Simulation summary

At the RPBE-D3//r2SCAN+rVV10 level, H2O2 on Si0.5Ge0.5(100) with mixed Si–Ge dimers, OH on the Si end and H on the Ge end, on alternate sides of the row (coverage 0.82 per nm², reacted: split into O (on Si), OH (on Si) and OH2 (with OH from the surface, unbound), 1 O-O and 1 O-H bonds opened) (remark: not checked against measurements; one random arrangement of the alloy; other products may be lower) shows a reactive adsorption energy from the gas (negative if exothermic) of -5.07 eV. According to rev-vdW-DF2//r2SCAN+rVV10, HfI4 precursor or reactant on a dried a-SiO2 film surface with strained, exposed Si and 1.4 free OH/nm² (coverage 0.69 per nm², reacted: its Hf on 1 O, 1 of its I on 1 Si, inserted into a surface bond, and in the surface 1 Si-O bond opened) (remark: the same calculation in r2SCAN+rVV10 missed its lab check; one small patch, and a learned potential made the glass; the surface is metastable, as it has a lower form; other products may be lower) has a reactive adsorption energy from the gas (negative if exothermic) of -1.25 eV. According to rev-vdW-DF2//r2SCAN+rVV10, EtCOOH adsorbed on Si(100)-(2×1), with one OH and one H on each dimer, and every OH on the same side of the row (coverage 0.85 per nm², reacted: 1 of its O on 1 Si, 1 of its C on 1 Si, inserted into a surface bond, and in the surface 1 Si-Si bond opened) (remark: not checked against measurements; other products may be lower) has a reactive adsorption energy from the gas (negative if exothermic) of -0.79 eV. At the r2SCAN+rVV10 level, HBr on a (2×1)-O overlayer at threefold hollows on W(110), θ_O = 1/2 ML (coverage 0.88 per nm², reacted: split into Br (on W) and H (on W), 1 Br-H bond opened) (remark: not checked against measurements; other products may be lower) shows a reactive adsorption energy from the gas (negative if exothermic) of -2.36 eV. According to RPBE-D3//r2SCAN+rVV10, HCl/m-HfO2(-111) (clean surface) (coverage 0.76 per nm², reacted: split into Cl (on Hf) and H (on O), 1 Cl-H bond opened) (remark: not checked against measurements) has a reactive adsorption energy from the gas (negative if exothermic) of -1.76 eV. At the r2SCAN+rVV10 level, O3 adsorbed on bare Pt(111) (coverage 0.94 per nm², reacted: split into O2 (on Pt) and O (on Pt), 1 O-O bond opened) (remark: this method missed its lab check; other products may be lower) shows a reactive adsorption energy from the gas (negative if exothermic) of -3.89 eV. According to RPBE-D3//r2SCAN+rVV10, HF on the bare surface of amorphous Al2O3 (coverage 0.90 per nm², reacted: split into F (on Al) and H (on O), 1 F-H bond opened) (remark: not checked against measurements; one small patch, and a learned potential made the glass; other products may be lower) has a reactive adsorption energy from the gas (negative if exothermic) of -2.26 eV. According to r2SCAN+rVV10, NF3 on clean Cu(111) (coverage 1.14 per nm², reacted: split into NF (on Cu) and 2 × F (on Cu), 2 F-N bonds opened) (remark: this method missed its lab check; other products may be lower) has a reactive adsorption energy from the gas (negative if exothermic) of -4.69 eV. At the r2SCAN+rVV10 level, MoO2Cl2 on amorphous InGaZnO4 with 6.9 OH/nm² (coverage 0.86 per nm², reacted: split into MoO2Cl (on O) and Cl (on Ga), 1 Mo-Cl bond opened) (remark: not checked against measurements; one small patch, and a learned potential made the glass; the surface is metastable, as it has a lower form; other products may be lower) shows a reactive adsorption energy from the gas (negative if exothermic) of -2.18 eV. According to ωB97M-V//r2SCAN+rVV10, an atomic O adsorbate on Ge(111) capped with one H per top Ge atom (coverage 0.80 per nm², reacted: OH (with H from the surface, on Ge)) (remark: not checked against measurements; other products may be lower) has a reactive adsorption energy from the gas (negative if exothermic) of -5.29 eV. At the rev-vdW-DF2//r2SCAN+rVV10 level, HF/AlN(10-10), clean surface (coverage 1.08 per nm², reacted: split into F (on Al) and H (on N), 1 F-H bond opened) (remark: not checked against measurements) shows a reactive adsorption energy from the gas (negative if exothermic) of -3.42 eV. At the rev-vdW-DF2//r2SCAN+rVV10 level, ZnEt2 adsorbed on fluorinated rutile TiO2(110), with 5.2 terminal F and 5.2 bridging F per nm² (coverage 0.87 per nm², reacted: its Zn on 2 F and 1 O, rearranged, and in the adsorbate 1 Zn-C bond opened and 1 Zn-H and 1 C-C bonds formed) (remark: not checked against measurements; depends on the slab's thickness; the surface is metastable, as it has a lower form; other products may be lower) shows a reactive adsorption energy from the gas (negative if exothermic) of -2.32 eV. At the rev-vdW-DF2//r2SCAN+rVV10 level, HexSH adsorbed on hydroxylated monoclinic ZrO2(-111), with 4.5 bridging OH per nm² (coverage 0.75 per nm², reacted: split into C6H13S (on Zr) and H (on O), 1 S-H bond opened) (remark: not checked against measurements; other products may be lower) shows a reactive adsorption energy from the gas (negative if exothermic) of -1.11 eV. According to HSE06-D3//r2SCAN+rVV10, HF on a fluorinated bixbyite In2O3(111) slab with 3.4 F in bridging sites per nm² (coverage 0.56 per nm², reacted: split into F (on In) and H (on O), 1 F-H bond opened) (remark: not checked against measurements; other products may be lower) has a reactive adsorption energy from the gas (negative if exothermic) of -1.10 eV. According to r2SCAN+rVV10, HfCp2Cl2 adsorbed on bare Ru(0001) (coverage 0.99 per nm², reacted: split into HfC10H10Cl (on Ru) and Cl (on Ru), 1 Hf-Cl bond opened) (remark: this method missed its lab check; other products may be lower) has a reactive adsorption energy from the gas (negative if exothermic) of -2.76 eV. According to rev-vdW-DF2, TMA on the clean Ni(100) surface (coverage 1.04 per nm², reacted: split into AlCH3 (on Ni) and 2 × CH3 (on Ni), 2 Al-C bonds opened) (remark: the same calculation in r2SCAN+rVV10 missed its lab check; counts from the monomer, though the vapour can be largely dimers; other products may be lower) has a reactive adsorption energy from the gas (negative if exothermic) of -2.28 eV. According to rev-vdW-DF2//r2SCAN+rVV10, MeSO3H adsorbed on β-Si3N4(0001) with 6.0 NH2 and 6.0 NH per nm² (coverage 0.67 per nm², reacted: split into CH3SO3 (unbound) and H (on N), 1 O-H bond opened) (remark: not checked against measurements; other products may be lower) has a reactive adsorption energy from the gas (negative if exothermic) of -1.44 eV.